First-principles data

compound & space group & case & method & result \\
\hline
AuCsSe$_2$ & P4/mbm & pressure: 1.5 GPa & DFT-PBEsol & volume 30 Å³/atom \\
FeMoTi$_6$ & I4/mmm & uniaxial [001] strain of +0.75% & DFT-r2SCAN & lattice constant a 4.348 Å; lattice constant c 13.43 Å; density 5.742 g/cm³; mean distance to the nearest neighbour 2.685 Å; shortest distance from Mo to its first shell of neighbours 2.621 Å; longest distance from Mo to its first shell of neighbours 2.621 Å \\